DFT results

rev-vdW-DF2 on r2SCAN+rVV10 geometries gives the reaction B-O + H2O → B-OH + H-O of one molecule with one B-O bond in BPSG dielectric containing three boron and two phosphorus atoms per 14 silicon atoms (represented by Si28B6P4O75) (one typical scissile bond of 1.38 Å, first coordination shell of the attacked B: 3 O, of the leaving O: 1 B and 1 P subtending 142°) (remark: not checked against measurements; the glass is a bond-switching model) an initial-state energy (molecule next to the bond) referenced to the free gas and the bare glass of -0.46 eV.